First-principles data

- Y6In2GaP3 [C2/m], -0.5% biaxial strain parallel to (010): PBEsol mean atomic volume 24 Å3/atom